{"formula": "OH-covered a-SiO2 with 4.1 OH sites per nm²", "case": "reaction O-H* + O-SnMe3* → (O)2SnMe2* + CH4 (later ligand exchange; following O-H* + SnMe4 → O-SnMe3* + CH4; the grafted Sn is bonded to one O of the surface), slab area 1.45 nm² per cell", "xc": "transition-state theory on HSE06-D3(BJ)//r2SCAN+rVV10 with a CCSD(T) cluster correction", "remark": "r2SCAN+rVV10 missed its lab check on barriers; may be largely strain; one patch of a glass that a learned potential made", "log10 of the barrier-crossing rate constant (k in s⁻¹) at 100 °C": -9.2, "log10 of the barrier-crossing rate constant (k in s⁻¹) at 200 °C": -4.9, "log10 of the barrier-crossing rate constant (k in s⁻¹) at 300 °C": -2.1, "log10 of the barrier-crossing rate constant (k in s⁻¹) at 400 °C": -0.1}